First-principles data

formula & system & theory & result \\
\hline
second transition state in the aqueous oxidation of the Si-Si bond of SiH2(NH2)-SiH3 (a cluster model of silicon-rich nitride) by H2O2 & 3 further explicit waters, etchant at 1 mol/L, multistep oxidation; at this point: Si-O forms and Si-O breaks & ωB97M-V/SMD//B3LYP-D4 & Wiberg bond index of the Si–Si bond to the leaving group 0.98; central Si atomic charge (IAO) 0.70 e; IAO-derived partial atomic charge on the Si being displaced 0.47 e; WBI of the forming Si–O bond 0.04 \\
second intermediate in the aqueous oxidation of the Si-Si bond of Si(OH)F-Si on an edge of a ten-atom cage cut from silicon and capped with H, as on a (100) face (a cluster model of silicon) by peracetic acid with HF & 3 further explicit waters, etchant at 1 mol/L, its parts already together, multistep oxidation; at this point: adduct & ωB97M-V/SMD//B3LYP-D4 & Wiberg bond index of the Si–Si bond to the leaving group 0.89; central Si atomic charge (IAO) 1.12 e; IAO-derived partial atomic charge on the Si being displaced -0.02 e \\